Sr₂Pt₄Si₃ (space group C2) was studied in HSE06, where its density of states within about 0.4 eV of the Fermi level equals 0.436 states/eV per atom.
Within MACE-MPA-0+D3(BJ) (machine-learned potential), a Si substitutional on B in AgBO₂ (silver metaborate) (space group C2/m) (1-in-8 replacement) is found to have a substitution energy of 0.00 eV.
Ta₆Co₁₂AsP₁₁ (space group P31m) was studied in optB88-vdW, where its density of states within about 0.4 eV of the Fermi level equals 0.588 states/eV per atom.
A neutral Mo monovacancy (site 3 of 4) in Mo₄S₇Te (space group P3m1) (supercell size: 36 atoms) was studied in HSE12, where its theoretical widest gap near the Fermi level equals 0.982 eV and its theoretical gap between filled and empty levels equals 0.982 eV.
1T-SnSe2 (space group P-3m1) was studied in LAK, where its theoretical widest gap near the Fermi level equals 1.185 eV and its theoretical gap between filled and empty levels equals 1.185 eV. In the lab, it shows a band gap of 1.0 eV (n-type).
A Ca substitutional on Sr (8-fold site) in Sr₃Sn₂O₇ (space group Cmcm) (1-in-6 replacement) was studied in r2SCAN, where its lattice constant a equals 20.34 Å, its lattice constant b equals 5.791 Å, its lattice constant c equals 5.712 Å, its mean distance from the doped site to its 8 nearest neighbours equals 2.653 Å and its change in volume per atom equals -1.272 %.
A neutral S vacancy (site 2 of 4) in NbW2MoS8 (space group Imm2) (24-atom cell, from the pure elements) was studied in r²SCAN+D3(BJ), where its defect formation energy equals 2.97 eV.
Within r2SCAN, the (010) In₄GaAs₄Sb surface (space group Cm) (film thickness 6.5 Å) is found to have an electron affinity of 4.45 eV.
Within M06, Ag₂CdBr₄ (space group Fmm2) is found to have a theoretical band gap of 3.44 eV.
the (100) orthorhombic perovskite bismuth indate surface (space group Pna2₁) (film thickness 8.9 Å) was studied in HSEsol, where its electron affinity equals 3.34 eV.
Within PBEsol, a neutral Al self-interstitial in Sc₃PtGa₂Al₃ (space group P6̄2m) (supercell size: 27 atoms, reference: pure elements) is found to have a defect formation energy of 3.73 eV.
Within HSE06, a neutral Sn monovacancy (5-fold site) in Au₂CuSn₄ (space group C2/m) (supercell size: 28 atoms, reference: pure elements) (remark: doubtful: it includes the strain energy of another functional's geometry) is found to have a defect formation energy of 1.21 eV.
A neutral I vacancy (site 1 of 2) in Cs2NbClI5 (space group I4mm) (36-atom cell) was studied in r2SCAN, where its mean outward shift of the defect site's first shell of neighbours equals 0.507 Å and its largest shift of a host atom equals 0.507 Å.
Within HSE06, the (110) B2 VRu surface (film thickness 10.5 Å) is found to have a density of states within about 0.2 eV of the Fermi level of 0.795 states/eV per atom.
Within HSE06, the (100) Pd₃Cu₇ surface (space group C2/m) (film thickness 12.9 Å) (remark: doubtful: it includes the strain energy of another functional's geometry) is found to have a surface energy of 1.52 J/m².
Within r2SCAN, a Hf substitutional on Nb in TiNbSn₄ (space group I4/mcm) (1-in-4 replacement) is found to have a substitution energy of 0.10 eV.